Calculated properties

With r²SCAN+rVV10, we obtain for a free-standing (001) film of 7 cation layers cut from polar orthorhombic (Pca21) Hf0.5Zr0.5O2 (polar axis c, Hf and Zr in alternate planes, bare, faces named by its polarization as cut) (remark: not checked against measurements; the film left that phase as it relaxed, and what it became depends on the search) a slab energy in excess of the bulk crystal divided by the total area of both surfaces of 1.785 J m-2 and a vacuum level offset ΔE_vac (positive polar face minus negative polar face) of 0.07 eV.

Calculations on a substrate-free HfO₂ film with a thickness of 5 cation layers, cut parallel to the (111) plane of the polar Pca21 crystal (polar c axis, 2 O replaced with F (2 F per O) on each face of a 45 Å² surface cell) with r²SCAN on r²SCAN+rVV10 geometries (remark: not checked against measurements; includes the effect of the field from its faces' net charge) yield an area-normalized excess energy ΔE/2A (average of both faces, relative to the crystal and free HF and H₂O at 0 K) of -0.054 J m-2 and a formation energy relative to bulk monoclinic P21/c and gas-phase HF and H₂O at 0 K of 46.6 meV per cation.